Simulation summary

| Compound | Symmetry | Case | Method | Remark | Result |
|---|---|---|---|---|---|
| Zr₃C₂P | P6₃/mmc | - | HSE06 | without LO-TO splitting | highest zone-center phonon frequency 606 cm⁻¹ |
| SrCuZnGa | R3m | - | PBEsol | without LO-TO splitting | highest zone-center phonon frequency 216 cm⁻¹ |
| Ag₄SiGeSe₆ | Cm | constrained to the Ag₄SiGeS₆ lattice | PBEsol | - | lowest optical phonon at the zone centre (negative if imaginary) -32.34 cm⁻¹ |
| Sr₂AlO₄ | I4/mmm | - | PBEsol | doubtful: the average over energy may be far from the value at the Fermi level itself, and can even change the other way | density of states within about 0.2 eV of the Fermi level 1.050 states/eV per atom |
| Ba₃PCl₃ | Pm-3m | - | HSE06 | - | calculated smallest direct gap 1.651 eV |
| ScFeGa₅ | P4/mmm | - | WC | - | formation energy -0.4 eV per atom |
| NbMn₄Al | F-43m | - | r2SCAN | - | lowest optical phonon at the zone centre (negative if imaginary) -97.67 cm⁻¹ |
| Sr₃Y₂Ag₂O₅Se₂ | I4/mmm | - | PBEsol | - | bulk modulus 83 GPa |
| CsLiMgTe₂ | I-4m2 | - | rSCAN | - | volume 34 Å³ per atom |
| SrAg₂Au₂ | I4/mmm | - | r2SCAN | - | calculated band gap 0.0 eV |
| CdAl₄P₄Te | R3m | - | mBEEF | - | volume 23 Å³ per atom |
| K₂SrSiO₄ | I-42m | - | SevenNet-l3i5 (machine-learned potential) | - | elastic constant C11 98.83 GPa; elastic constant C12 0.70 GPa; elastic constant C13 18.79 GPa; elastic constant C33 148.0 GPa; elastic constant C44 6.15 GPa |
| Zr₄PdAu | Cmmm | - | EAM (force field) | - | lowest optical phonon at the zone centre (negative if imaginary) 46.53 cm⁻¹ |
| Ca₂Br₃F | Pn-3m | - | PBEsol | doubtful: the cell and its end members may not have kept one structure | energy of mixing from CaF2 and CaBr2 in the Fm-3m structure 225.6 meV/atom |
| Ta₃Mo | Fm-3m | - | PBEsol | - | resistivity at 300 K 10 μΩ cm |
| B3P2N | P3m1 | - | PBEsol | without LO-TO splitting | highest zone-center phonon frequency 1097 cm⁻¹ |